First-principles data

At the vdW-DF-cx level, Bi2RuFeO6 (space group R3, #146) ((0001) plane strained biaxially by +2%) shows an electronic density of states near the Fermi level (within about 0.2 eV) of 0.602 states/eV per atom, a degree of spin polarisation around E_F of 27.36 % and a max. atomic spin moment m_s of 3.566 μ_B.
At the RPBE level, cubic Na2S ((001) plane strained biaxially by -0.8%) shows a calculated direct band gap of 2.543 eV.
According to PET-OMAD-S+D3(BJ) (machine-learned potential), full-Heusler Li2NaSb (remark: without LO-TO splitting) has a highest Γ-point phonon frequency of 322 cm⁻¹.
At the PET-OMAD-S (machine-learned potential) level, Na4MgCd (space group I422) shows an E_f of 0.0 eV per atom.
At the PBEsol level, Ba2Zr2Ti3O12 (space group R-3, #148) shows a volume of 13 A^3/atom.
According to PBEsol, Sn2TiTaO6 (space group Pmm2) (+1% biaxial strain in the (001) plane) has an electronic density of states near the Fermi level (within about 0.2 eV) of 0.346 states/eV per atom, an E(ε) − E(0) of 2.280 meV per atom and an average of the two in-plane principal stresses (tension taken as positive) of 3.189 GPa.
According to CHGNet 0.3.0 (machine-learned potential), Al2ScN3 (space group P3m1) has a volume of 12 A^3/atom.
According to PET-OMat-S (machine-learned potential), ordered PdPtGe0.5Si1.5 (space group Pm, #6) (remark: without LO-TO splitting) has a highest Γ-point phonon frequency of 373 cm⁻¹.